DFT results

We ran PBEsol on the Co1 Ge2 Zr2(010) surface [C2/m] (d_slab = 5.9 Å) and found that its near-Fermi-level density of states (DOS, window half-width ≈ 0.2 eV) is 1.098 states/eV per atom.
We ran PBEsol on the Al1 Co1 Rh2(110) surface [Fm-3m] (d_slab = 4.2 Å) and found that its near-Fermi-level density of states (DOS, window half-width ≈ 0.2 eV) is 1.143 states/eV per atom, its spin polarisation in the vicinity of the Fermi level is -58.33 % and its largest single-site spin moment (m_max) is 2.056 μB.
When the Cu1 Si1 Zr1(001) surface [Pnma] (d_slab = 10.8 Å) is calculated with PBEsol, the near-Fermi-level density of states (DOS, window half-width ≈ 0.2 eV) is 0.698 states/eV per atom.
When Y2Ni2Sn [P4/mbm] is calculated with MS-B86bl, the near-Fermi-level density of states (DOS, window half-width ≈ 0.2 eV) is 0.606 states/eV per atom.
When the Hf2TlC MAX phase(10-10) surface (d_slab = 14.3 Å) is calculated with r2SCAN, the near-Fermi-level density of states (DOS, window half-width ≈ 0.2 eV) is 0.439 states/eV per atom.
When the (10-10) surface of Sc2MnRh3 [P-3m1] (11.5 Å film) is calculated with HSE06, the near-Fermi-level density of states (DOS, window half-width ≈ 0.2 eV) is 0.293 states/eV per atom, the spin polarisation in the vicinity of the Fermi level is -14.94 % and the largest single-site spin moment (m_max) is 4.312 μB.
When Al5 Co1 Cu4 [C2/m] is calculated with r2SCAN, the near-Fermi-level density of states (DOS, window half-width ≈ 0.2 eV) is 0.317 states/eV per atom.
We ran PBEsol on the Se2 Y3(11-20) surface [R-3m] (d_slab = 5.8 Å) and found that its near-Fermi-level density of states (DOS, window half-width ≈ 0.2 eV) is 1.044 states/eV per atom.
We ran r2SCAN on F2 Ni1 Pd1 [R-3m] and found that its near-Fermi-level density of states (DOS, window half-width ≈ 0.2 eV) is 0.722 states/eV per atom, its average Fermi velocity is 2.004 10⁵ m/s, its spin polarisation in the vicinity of the Fermi level is 2.74 % and its largest single-site spin moment (m_max) is 1.561 μB.
We ran r2SCAN on the Co4 Cu1 Ti5(110) surface [P4/mmm] (d_slab = 8.3 Å) (remark: doubtful) and found that its near-Fermi-level density of states (DOS, window half-width ≈ 0.2 eV) is 0.648 states/eV per atom, its spin polarisation in the vicinity of the Fermi level is 17.93 % and its largest single-site spin moment (m_max) is 1.442 μB.
We ran LDA (VWN) on C1 Nb2 Se2 [P-3m1] and found that its near-Fermi-level density of states (DOS, window half-width ≈ 0.2 eV) is 0.209 states/eV per atom.
When the Br3 Fe1 Tl1(001) surface [Pnma] (d_slab = 22.6 Å) is calculated with PBEsol, the near-Fermi-level density of states (DOS, window half-width ≈ 0.2 eV) is 0.783 states/eV per atom, the spin polarisation in the vicinity of the Fermi level is -100 % and the largest single-site spin moment (m_max) is 3.476 μB.
We ran r2SCAN on the Cu2 Mg2 Sn2 Sr1(11-20) surface [R-3m] (d_slab = 11.2 Å) and found that its near-Fermi-level density of states (DOS, window half-width ≈ 0.2 eV) is 0.274 states/eV per atom.
When a thin (100)-oriented layer of Ca1 Ir1 P1 (~8 Å thick, indexed on the ordered crystal's axes) is calculated with MS0, the near-Fermi-level density of states (DOS, window half-width ≈ 0.2 eV) is 0.426 states/eV per atom.
We ran LDA on the (101) surface of Ti4VGe3 [I4/mcm] (11.1 Å film) and found that its near-Fermi-level density of states (DOS, window half-width ≈ 0.2 eV) is 1.080 states/eV per atom.
When Ge1 La1 N1 Ni1 [P4/nmm] is calculated with EV93, the near-Fermi-level density of states (DOS, window half-width ≈ 0.2 eV) is 0.509 states/eV per atom.